Calculated properties

formula	case	theory	d(Cl_ads–Ru_surf), shortest [Å]
atomic Cl adsorbed on Ru/Si-terminated CsCl-type RuSi(110) precovered with 2.1 tmm per nm²	0.97 nm² cell, tmm: trimethylenemethane	rev-vdW-DF2	2.41